Computed values

Within PET-OMAD-S+D3(BJ) (machine-learned potential), ZrSSe (space group No. 156) (-2.4% uniaxial strain along [11-20]) (remark: without LO-TO splitting) is found to have a highest optical phonon frequency at Γ of 330 cm-1.
PbTa2O6 (space group No. 146) was studied in WC (remark: doubtful: it includes the strain energy of another functional's geometry), where its heat of formation equals -2.55 eV/atom.
BaSrPb2O6 (space group No. 51) (Pmma order with 33% unlike pairs) was studied in PBEsol+D3(BJ) (remark: doubtful: it includes the strain energy of another functional's geometry), where its heat of formation equals -1.87 eV/atom.
BaCaZr2O6 (space group No. 123) was studied in r²SCANh, where its calculated band gap E_g equals 4.61 eV.
Within PBE, Cd5Hg5S2Se8 (space group Cm) is found to have a density of 6.351 g cm⁻³, a mean nearest-neighbour (NN) spacing of 2.660 Å, a unit-cell parameter a of 35.78 Å, a unit cell dimension b of 4.379 Å, a unit-cell edge length c of 7.565 Å and a cell angle beta (conventional cell) of 94.14 °.
Within PBE, Li8VO6 (space group R-3) (-1% biaxial strain in the (0001) plane) is found to have a maximum site-projected spin moment of 0.965 Bohr magnetons, an E(ε) − E(0) of 1.418 meV atom⁻¹ and a mean in-plane stress (negative in compression) of -2.341 GPa.
Pt2CuAl6 (space group P-3m1) (at 2 GPa) was studied in TPSS, where its calculated band gap E_g equals 0.00 eV.
Within r²SCAN+D3(BJ), HgGaSSe (space group R3m) (on the lattice of InGaSSe) is found to have an electronic DOS in a window of about ±0.2 eV centered on the Fermi energy of 0.594 states/eV per atom.
Within GFN1-xTB (tight binding), ordered Si0.5Ge0.5 (space group No. 164) is found to have a Voigt–Reuss–Hill shear modulus of 38.50 GPa, a modulus of elasticity (Hill average) of 99.21 GPa, an elastic stiffness constant C11 of 137.9 GPa, an elastic stiffness constant C12 of 55.10 GPa, an elastic stiffness constant C13 of 40.88 GPa and an elastic stiffness constant C33 of 153.7 GPa.
Ti2TaNbW4 (space group No. 10) (-0.75% uniaxial strain along [100]) was studied in PBEsol, where its volume equals 16.0 A^3/atom.
PbTiO4 (space group No. 65) (+2.4% biaxial strain in the (001) plane, other dimensions held) was studied in HSE06, where its calculated band gap E_g equals 2.11 eV.
Within GW (G0W0@PBE), ordered Ge0.5Si0.5O2 (space group No. 14) is found to have a calculated E_g (direct) of 5.204 eV.